Cadmium incorporated on the hafnium sublattice in monoclinic HfO2 (charge -1, spin 1/2, about C1 symmetry, nucleus: Hf with 7 O at 2.04 to 2.25 Å, 2.13 Å from the atom with the most spin) was studied in HSE06 (remark: this charge is never the stable one; the isotropic part lacks core polarization), where its ¹⁷⁷Hf principal hyperfine coupling constant (smallest in magnitude) equals -16.4 MHz, its principal component of A(¹⁷⁷Hf) with the second-largest magnitude equals -16.8 MHz and its principal component of A(¹⁷⁷Hf) with the largest absolute value equals -18.9 MHz.